When a sheet of WSSe (P-3m1) (4 layers) is calculated with MS2, the electron affinity is 3.7 eV. We ran DFT-PBEsol on the SnSi5(11-20) surface (P3m1) (4.0-Å-thick slab passivated with hydrogen) and found that its distance between the film's outermost nuclei other than H is 2.155 Å and its shortest distance between two atoms other than H is 2.339 Å. When the wurtzite cadmium(II) telluride(11-20) surface (9.2 Å thick film) is calculated with DFT-PBEsol, the electron affinity is 3.8 eV. When CdTe (F-43m) is measured, the electron affinity is 4.5 eV (300 K). When PbGa9Pd2 (P1) (intermediate pair) is calculated with DFT-PBEsol, the shortest distance between the two Pb atoms is 4.338 Å. When GeSnO4 (Cmmm) is calculated with DFT-PBE, the calculated band gap is 0.7 eV. When a neutral Se antisite on the S site (Se_{S}) (site 1 of 2) in MoW3S4Se4 (Pmm2) (24-atom cell, μ_i = μ_i(pure element)) is calculated with PBE+D3(BJ), the defect formation energy is 0.5 eV. When the wurtzite gallium monoarsenide(11-20) surface (P63mc) (6.1 Å thick film) is calculated with DFT-PBE, the surface energy is 0.5 J/m². Experiment gives GaAs (zinc-blende, F-43m) a surface energy of 0.86 J/m² ((110) face). We ran optB86b-vdW on Ge4S2TeSe (Pm) and found that its energy of formation is -0.3 eV per atom. When the NaTl-type CdLi(111) surface (Fd-3m) (15.5 Å thick film) is calculated with PET-MAD-S 1.6 (machine-learned potential), the surface energy is 0.7 J/m². We ran EAM (force field) on Pd2Co5 (R-3m) and found that its shear modulus (Hill average) is 59.81 GPa, its Young's modulus (Hill average) is 161.2 GPa, its elastic constant C11 is 276.8 GPa, its elastic constant C12 is 135.4 GPa, its elastic constant C13 is 117.8 GPa and its elastic constant C33 is 296.1 GPa. When AuInSe2 (R3m) is calculated with PBE+D3(BJ) (remark: without LO-TO splitting), the top optical phonon is 204 cm⁻¹. We ran PET-OMAD-S (machine-learned potential) on SnSi2CGe2 (Imm2) and found that its volume is 19 Å³ per atom. We ran HSE03 on a thin film exposing the (001) face of strontium monoxide (t ≈ 13 Å, outermost Sr atoms replaced with Cd) and found that its calculated band gap is 1.4 eV. When KCsF2 (P4/mmm) is calculated with HSE06@PBE, the calculated band gap is 6.9 eV. When GeSi3 (P2/m) is calculated with HSE06@PBE, the calculated smallest direct gap is 1.171 eV. We ran DFT-PBE on the CuPt-ordered Ga2AsSb(11-20) surface (R3m) (6.3 Å thick film) (remark: doubtful: it includes the strain energy of another functional's geometry) and found that its surface energy is 0.5 J/m². We ran DFT-PBEsol on Ni3AlBe2 (P-3m1) and found that its density of states within about 0.4 eV of the Fermi level is 0.490 states/eV per atom. We ran DFT-PBEsol on a neutral missing C atom (v_{C}) in MAX-phase Ti2CGe (32-atom cell, μ_i = μ_i(pure element)) (remark: doubtful) and found that its defect formation energy is 3.1 eV. When TiMoW2Ge8 (Pm) is calculated with DFT-PBEsol, the density is 9.630 g/cm³, the mean distance to the nearest neighbour is 2.587 Å, the lattice constant a is 6.379 Å, the lattice constant b is 3.419 Å, the lattice constant c is 8.638 Å and the β of the conventional cell is 90.04 °. When the anatase-type tin(IV) oxide(110) surface (I41/amd) (5.7 Å thick film) is calculated with HSE06@PBE, the electron affinity is 5.0 eV. Experimentally, SnO2 (rutile, P42/mnm) has an electron affinity of 4.5 eV (approximate, from conduction band minimum versus vacuum). When ZrHfSe4 (C2/m) is calculated with HSE06@PBE, the calculated band gap is 1.2 eV. When neutral O in an interstitial position (O_{i}) in alpha-trigermanium tetranitride (supercell of 28 atoms) is calculated with HSE06@PBE, the calculated widest gap near the Fermi level is 3.311 eV and the calculated gap between filled and empty levels is 3.311 eV. We ran PET-OMat-S (machine-learned potential) on Al2SrSi2 (P-3m1) and found that its energy of formation is -0.3 eV per atom. When Hf2As2BrI (Pmm2) is calculated with DFT (LDA), the density of states within about 0.2 eV of the Fermi level is 0.112 states/eV per atom.